Computed values

AgCuBr$_{2}$ (P4/mmm, #123); r2SCAN+rVV10 (remark: doubtful: it includes the strain energy of another functional's geometry); energy of mixing from AgBr and CuBr in the Fm-3m structure: 47.16 meV/atom
AgCu$_{3}$Br$_{4}$ (Pm$\bar{3}$m, #221); GFN1-xTB (tight binding) (remark: doubtful: the cell and its end members may not have kept one structure); energy of mixing from AgBr and CuBr in the Fm-3m structure: 35.86 meV/atom
CuAg3Br4 (Pm-3m); BLYP (remark: doubtful: it includes the strain energy of another functional's geometry); energy of mixing from AgBr and CuBr in the Fm-3m structure: 21.46 meV/atom